PBE0-D4//rev-vdW-DF2 gives gaseous CdC14H28N2S4 in the saturated vapor over solid Cd2(C7H14NS2)4 (C7H14NS2 has SMILES CC(C)N(C(=S)[S-])C(C)C) (molecular crystal in the P21/c structure, primitive cell of 2 formula units) (remark: the same calculation in rev-vdW-DF2 missed its lab check on differences between like compounds; melting and decomposition are ignored; this method overstates metal-organics' vapor pressures, on average over tenfold) a gas-phase mole fraction at the 1 Torr saturation temperature of 1. r2SCAN+rVV10//rev-vdW-DF2 gives gaseous Al2(C8H15N2)2(Et)4 in the saturated vapor over solid Al2(C8H15N2)2(Et)4 (C8H15N2 has SMILES CCC(C)N=C1CCC[N-]1) (molecular crystal in the P21/c structure, primitive cell of 2 formula units) (remark: the same calculation in rev-vdW-DF2 missed its lab check on differences between like compounds; melting and decomposition are ignored) a gas-phase mole fraction at the 1 Torr saturation temperature of 0.00026. rev-vdW-DF2 predicts that gaseous Yb2(C5H5)4(NH2)2 in the saturated vapor over solid Yb2(C5H5)4(NH2)2 (molecular crystal, space group I222) (remark: this method missed its lab check on differences between like compounds; melting and decomposition are ignored; this method overstates metal-organics' vapor pressures, on average over tenfold; this functional's sublimation energies depend on the pseudopotentials) has a gas-phase mole fraction at the 1 Torr saturation temperature of 1. rev-vdW-DF2 predicts that gaseous AlC9H23N2O in the saturated vapor over solid Al2(C7H17N2O)2(Me)4 (C7H17N2O has SMILES CN(C)CC([O-])CN(C)C) (ordered model of a disordered molecular crystal, space group P-1, Z = 1 (primitive cell), hypothetical packing from the In analogue) (remark: this method missed its lab check on differences between like compounds; melting and decomposition are ignored; this method overstates metal-organics' vapor pressures, on average over tenfold; this functional's sublimation energies depend on the pseudopotentials) has a gas-phase mole fraction at the 1 Torr saturation temperature of 0.14.